formula	space group	method	calculated least direct gap [eV]	calculated band gap with spin-orbit coupling [eV]	density [g/cm³]	energy above competing phases [meV/atom]
SnTa2O6	C2/c	DFT-HSE06	3.14	3.10	8.18	-17